Calculated properties

HSE06+D3(BJ) run on NbS2 (R-3m, no. 166), +2.4% biaxial strain in the (0001) plane finished: calculated bandgap = 0.00 eV [measured: unstrained NbS2 (2H, P63/mmc): band gap 0 eV (a metal, no gap)]
DFT (LDA) run on PtS2 (R-3m, no. 166), at 2 GPa finished: calculated bandgap = 0.81 eV [measured: PtS2 (P-3m1) at ambient pressure: band gap 0.95 eV (layer-type structure)]
evGW0@r2SCAN run on SiAsS3 (C2/m, no. 12) finished: calculated bandgap = 2.59 eV
DFT (LDA) run on Ta3Zn (Pm-3n, no. 223) finished: calculated bandgap = 0.00 eV